Computed values

We ran RPBE on the (101) surface of Ni2GeSi (space group Pmn21) (remark: on the Ge side of (101), next to Ni) and found that its RPBE energy barrier for dissociative chemisorption of H2(g) is 0.59 eV, its E_TS for H2 dissociation in RPBE is 0.59 eV and its DFT-RPBE energy of side-by-side H2 dissociation products is 0.16 eV. We ran RPBE on GaCd2Cu3 (100) (space group P4132, No. 213) (remark: on (100), next to Cu) and found that its RPBE energy barrier for dissociative chemisorption of H2(g) is 0.78 eV and its E_TS for H2 dissociation in RPBE is 0.78 eV. We ran RPBE on the (0001) surface of Ti5C4O2 (space group R-3m) (remark: on (0001), next to O and Ti) and found that its RPBE energy barrier for dissociative chemisorption of H2(g) is 2.61 eV and its E_TS for H2 dissociation in RPBE is 2.61 eV. When the (001) surface of La2Ni2Sn3Sb (space group Pmma) is calculated with RPBE (remark: on (001), next to La and Sb), the RPBE energy barrier for dissociative chemisorption of H2(g) is 0.84 eV, the E_TS for H2 dissociation in RPBE is 0.84 eV and the DFT-RPBE energy of side-by-side H2 dissociation products is 0.77 eV. We ran RPBE on Al2Zn12Ni15As2 (0001) (space group R-3m, No. 166) (remark: on (0001), next to Ni) and found that its RPBE energy barrier for dissociative chemisorption of H2(g) is 1.03 eV and its E_TS for H2 dissociation in RPBE is 1.03 eV. When the (001) surface of Ta3W4C3 (space group I4/mmm) is calculated with RPBE (remark: on the second side of (001), next to C and Ta), the RPBE energy barrier for dissociative chemisorption of H2(g) is 0.37 eV, the ΔE‡(H2* dissociation, RPBE) is 0.46 eV, the E_TS for H2 dissociation in RPBE is 0.37 eV and the DFT-RPBE energy of side-by-side H2 dissociation products is 0.14 eV. When the (011) surface of RhCdSn (space group Fddd) is calculated with RPBE (remark: on (011), nearest to Rh), the RPBE energy barrier for dissociative chemisorption of H2(g) is 0.17 eV. When Ag9Ru10Zr5Sc10Si (001) (space group I4, No. 79) is calculated with RPBE (remark: on the Ag4Si side of (001), next to Sc and Si), the RPBE energy barrier for dissociative chemisorption of H2(g) is 0.64 eV and the E_TS for H2 dissociation in RPBE is 0.64 eV. We ran RPBE on AuWTa2 (001) (space group P4/nmm, No. 129) (remark: on (001), nearest to Au) and found that its RPBE energy barrier for dissociative chemisorption of H2(g) is 0.80 eV and its E_TS for H2 dissociation in RPBE is 0.80 eV. When the (103) surface of LaNi2As2 (space group I4/mmm) is calculated with RPBE (remark: on (103), nearest to Ni), the RPBE energy barrier for dissociative chemisorption of H2(g) is 0.90 eV, the E_TS for H2 dissociation in RPBE is 0.90 eV and the DFT-RPBE energy of side-by-side H2 dissociation products is 0.78 eV. When Al4RhRu3Sc2 (001) (space group Amm2, No. 38) is calculated with RPBE (remark: on the second side of (001), next to Al and Ru), the RPBE energy barrier for dissociative chemisorption of H2(g) is 0.87 eV, the E_TS for H2 dissociation in RPBE is 0.87 eV and the DFT-RPBE energy of side-by-side H2 dissociation products is -0.17 eV. When Ti12Zn8N9 (0001) (space group P-3, No. 147) is calculated with RPBE (remark: on (0001), next to Zn), the RPBE energy barrier for dissociative chemisorption of H2(g) is 1.68 eV, the E_TS for H2 dissociation in RPBE is 1.68 eV and the DFT-RPBE energy of side-by-side H2 dissociation products is 0.67 eV.